Si(111), with one H on each top Si atom, band of the antisymmetric C-H stretch of CH3 bonded to Si (6 modes per cell) at the reacting site after the step Si-H* + SiMe3(NMe2) → Si-SiMe3* + HNMe2, 1.2 nm² cell by PBEsol (remark: not checked against measurements; the product may have lower forms) → infrared intensity per cell for polarization perpendicular to the surface 9.7 km/mol
amorphous SiO2 with 4.1 OH per nm², band of the symmetric C-H stretch of CH3 bonded to N (2 modes per cell) at the reacting site before the step O-H* + O-SiMe2(NMe2)* → (O)2SiMe2* + HNMe2 (earlier: SiMe2(NMe2)2 binds at O-H and loses NMe2 as HNMe2), 1.5 nm² cell by PBEsol (remark: not checked against measurements; one small patch, and a learned potential made the glass; rough, from few k-points) → absolute IR intensity A per cell (E ∥ surface, both directions summed) 52 km/mol
clean Si0.25Ge0.75(001)-2×1, band of the Si-Si stretch of SiH bonded to two Cl and Si (mixed with the motion of the slab's own bonds; symmetric Si-Cl stretch of Cl bonded to Si; one mode per cell) at the reacting site after the step SiH2Cl2(g) → SiHCl2* + H* (at the two atoms of one dimer (bare Si and bare Si)), supercell cross-section 2.5 nm² by PBEsol (remark: not checked against measurements; the product may have lower forms; rough, from few k-points) → absolute IR intensity A per cell (E ∥ surface, both directions summed) 4.0 km/mol
Ge(100)-(2×1)-H phase with all dimers doubly occupied as H–Ge–Ge–H, band of the skeletal bend at N bonded to two C and Hf (mixed with the torsion of CH3 bonded to C; skeletal bend at Hf bonded to Ge and three N; the 3rd highest in wavenumber of 3 such; one mode per cell) at the reacting site after the step Ge-H* + Hf(NEtMe)4 → Ge-Hf(NEtMe)3* + HNEtMe, supercell cross-section 1.3 nm² by PBEsol (remark: not checked against measurements; the product may have lower forms; rough, from few k-points) → absolute IR intensity A per cell (E ∥ surface, both directions summed) 14 km/mol
otherwise H-covered 3C-SiC(001)-2×1, band of the bend of SiH bonded to two C and Si (the higher in wavenumber of 2 such; one mode per cell) at the reacting site after the step C2H2(g) → C2H2* (at the two atoms of one dimer (bare Si and bare Si)), supercell cross-section 1.5 nm² by PBEsol (remark: not checked against measurements; the product may have lower forms; less sure, as it couples to atoms that were held; rough, from few k-points) → absolute IR intensity A per cell (E ∥ surface, both directions summed) 4.5 km/mol
hydroxylated wurtzite ZnO(0001) (5.6 bridging OH/nm²), band of the bend of OH bonded to Mo and Zn (the lower in wavenumber of 2 such; one mode per cell) at the reacting site after the step O-H* + MoO2Cl2 → O-MoO2Cl* + HCl, supercell cross-section 1.1 nm² by rev-vdW-DF2 (remark: not checked against measurements; the slab has an unscreened polarization field; the product may have lower forms) → infrared intensity per cell for polarization perpendicular to the surface 19 km/mol
β-Si₃N₄(0001) with 6.0 NH₂/nm² and 6.0 NH/nm², band of the wag of CH2 bonded to C and N (mixed with the umbrella of CH3 bonded to C; 2 modes per cell) at the reacting site after the step N-H* + Hf(NEtMe)4 → N-Hf(NEtMe)3* + HNEtMe, supercell cross-section 1.5 nm² by PBEsol (remark: not checked against measurements; the product may have lower forms; rough, from few k-points) → absolute IR intensity A per cell (E ∥ surface, both directions summed) 51 km/mol
AlN(10-10), with one NH2 on each top Al and one H on each top N, band of the C-C stretch of CH3 bonded to C (mixed with the rock of CH3 bonded to C; one mode per cell) at the reacting site after the step N-H* + Hf(NEtMe)4 → N-Hf(NEtMe)3* + HNEtMe, 0.9 nm² cell by rev-vdW-DF2 (remark: not checked against measurements; the product may have lower forms) → infrared intensity per cell for polarization perpendicular to the surface 0.0 km/mol
bare Cu(111), band of the symmetric C-H stretch of CH2 bonded to C and S (one mode per cell) at the reacting site after the step EtSH → SEt* + H* (EtSH dissociates at a bond to H), 0.9 nm² cell by rev-vdW-DF2 (remark: not checked against measurements; the product may have lower forms) → infrared intensity per cell for polarization perpendicular to the surface 0.2 km/mol
clean Si0.5Ge0.5(001)-2×1, band of the wag of AsH2 bonded to Si (one mode per cell) at the reacting site after the step AsH3(g) → AsH2* + H* (at the two atoms of one dimer (bare Si and bare Si)), supercell cross-section 2.5 nm² by rev-vdW-DF2 (remark: not checked against measurements; the product may have lower forms) → infrared intensity per cell for polarization perpendicular to the surface 3.5 km/mol